CsCaP in P4/nmm, neutral P vacancy, 48-atom cell, from the pure elements
functional: r2SCAN+D3(BJ)
remark: doubtful: it includes the strain energy of another functional's geometry
energy of formation: 4.32 eV